Calculations on Co_i in orthorhombic ordered Mg0.5Zn0.5O (space group Pmc2_1) (an ordered alloy) with r2SCAN with HSE06 band edges (remark: a lower state may be missing; an unsure finite-size correction; such peaks were too low in GaN) yield an emission peak energy for radiative hole capture in charge state +1 of 0.96 eV. With r2SCAN with HSE06 band edges, we obtain for Pd_B in monoclinic Al7BN8 (space group Cm) (an ordered alloy) (remark: such peaks were too low in GaN) a luminescence peak if a centre of charge 0 captures an electron radiatively of 2.35 eV. Calculations on Mo_Zr in orthorhombic PbZrO3 (lead(II) zirconate) (space group Pbam) with r2SCAN with HSE06 band edges (remark: such peaks were too low in GaN) yield an emission peak energy for radiative hole capture in charge state +1 of 1.33 eV. Calculations on Fe_i in cubic ordered Ga0.75Al0.25P (space group P-43m) (an ordered alloy) with r2SCAN with HSE06 band edges (remark: a lower state may be missing; such peaks were too low in GaN) yield an emission peak energy for radiative hole capture in charge state 0 of 1.12 eV. Calculations on Sr_Dy in bixbyite dysprosium sesquioxide (on the 8a site with 6 O neighbours at a mean 2.28 Å) with r2SCAN with HSE06 band edges + a polaron self-interaction correction (remark: a charge may not be stable; such peaks were too low in GaN; this method missed its lab check on levels) yield a luminescence peak if a centre of charge 0 captures an electron radiatively of 3.47 eV. With r2SCAN with HSE06 band edges, we obtain for Nb_Zn in cubic ordered ZnSe0.25S0.75 (space group P-43m) (an ordered alloy) (remark: such peaks were too low in GaN) a luminescence peak if a centre of charge +2 captures an electron radiatively of 1.98 eV. With r2SCAN with HSE06 band edges, we obtain for Sb_Ga in luzonite-type Ga0.75Al0.25As (an ordered alloy) (remark: such peaks were too low in GaN) a luminescence peak if a centre of charge +2 captures an electron radiatively of 0.80 eV. Calculations on Be on Zr's site in ZrSiO4 (space group I41/amd) with r2SCAN with HSE06 band edges + a polaron self-interaction correction (remark: such peaks were too low in GaN) yield a luminescence peak if a centre of charge -1 captures an electron radiatively of 3.28 eV. With r2SCAN+rVV10 with HSE06 band edges, we obtain for Pt_Mg in tetragonal ordered Mg0.5Zn0.5Se (space group P-4m2) (an ordered alloy) (remark: such peaks were too low in GaN) an emission peak energy for radiative hole capture in charge state -1 of 1.18 eV. With r2SCAN with HSE06 band edges, we obtain for Fe_Ga in cubic ordered Ga0.875Al0.125As (space group F-43m) (an ordered alloy, on the 24g site with 4 As neighbours at a mean 2.46 Å) (remark: such peaks were too low in GaN; this method missed its lab check on levels) a luminescence peak if a centre of charge 0 captures an electron radiatively of 0.66 eV. Calculations on Cr_Zn in sphalerite (zinc monosulfide) with r2SCAN with HSE06 band edges (remark: such peaks were too low in GaN; this method missed its lab check on levels) yield a luminescence peak if a centre of charge +1 captures an electron radiatively of 1.76 eV. With r2SCAN with HSE06 band edges, we obtain for Au_i in cubic CaF2 (calcium difluoride) (space group Fm-3m) (remark: a lower state may be missing; the guest may have taken a host atom's site; such peaks were too low in GaN) an emission peak energy for radiative hole capture in charge state -1 of 3.54 eV. Calculations on Rh_Nb in ferroelectric lithium metaniobate with r2SCAN with HSE06 band edges (remark: such peaks were too low in GaN) yield an emission peak energy for radiative hole capture in charge state -2 of 1.94 eV. Calculations on interstitial Mn in α-AlF3 (space group R-3c) with r2SCAN with HSE06 band edges (remark: a lower state may be missing; an unsure finite-size correction; such peaks were too low in GaN) yield an emission peak energy for radiative hole capture in charge state +1 of 6.15 eV. Calculations on Ti_i in triclinic ordered GeSe0.75S0.25 (space group P-1) (an ordered alloy) with r2SCAN+rVV10 with HSE06 band edges (remark: a lower state may be missing; such peaks were too low in GaN) yield an emission peak energy for radiative hole capture in charge state 0 of 0.67 eV. With r2SCAN+rVV10 with HSE06 band edges, we obtain for Ca_Mo in 3R-moly disulfide (space group R3m) (remark: such peaks were too low in GaN) an emission peak energy for radiative hole capture in charge state -2 of 0.70 eV.